* Pd2Sn [Pnma], Pb substituting for Sn, 1 in 8: DFT (PBEsol) density of states N(E) averaged over approximately EF ± 0.4 eV 0.364 states/eV per atom
* TiNbW2Al12 [Pmmm], neutral Al vacancy (site 1 of 6), 32-atom cell: MS-B86bl density of states N(E) averaged over approximately EF ± 0.4 eV 0.231 states/eV per atom